Computed values

formula  space group  system  theory  result
RhB (rhodium monoboride)  I4/mmm  -  PBEsol+DMFT  maximum dynamically screened moment of a d shell in the paramagnetic state 0.042 μ_B; largest equal-time local magnetic moment of any d shell 1.264 μ_B; quasiparticle mass enhancement 1.093
zirconium vanadium nitride (Zr3V3N4)  R32  -  PBEsol+DMFT  maximum dynamically screened moment of a d shell in the paramagnetic state 0.191 μ_B; largest equal-time local magnetic moment of any d shell 1.782 μ_B; quasiparticle mass enhancement 1.191
L21 MnRh2Al  -  -  PBEsol+DMFT  maximum dynamically screened moment of a d shell in the paramagnetic state 3.881 μ_B; largest equal-time local magnetic moment of any d shell 4.000 μ_B
TiNbCN  Pmm2  -  PBEsol+DMFT  maximum dynamically screened moment of a d shell in the paramagnetic state 0.154 μ_B; largest equal-time local magnetic moment of any d shell 1.609 μ_B; quasiparticle mass enhancement 1.146
Ta2V2CN  P3m1  on the lattice of Ta2Nb2CN  PBEsol+DMFT  maximum dynamically screened moment of a d shell in the paramagnetic state 0.367 μ_B; largest equal-time local magnetic moment of any d shell 1.951 μ_B; quasiparticle mass enhancement 1.326
manganese tin sulfide (Mn2SnS4)  Cmmm  +2.25% shear strain between [010] and [100]  PBEsol+DMFT  maximum dynamically screened moment of a d shell in the paramagnetic state 4.779 μ_B; largest equal-time local magnetic moment of any d shell 4.801 μ_B
ZrNbSb  I4/mmm  -1% biaxial strain in the (100) plane  PBEsol+DMFT  maximum dynamically screened moment of a d shell in the paramagnetic state 0.095 μ_B; largest equal-time local magnetic moment of any d shell 1.704 μ_B; quasiparticle mass enhancement 1.050
MgNiO2  Pmmm  -3% uniaxial strain along [001]  PBEsol+DMFT  maximum dynamically screened moment of a d shell in the paramagnetic state 1.873 μ_B; largest equal-time local magnetic moment of any d shell 1.905 μ_B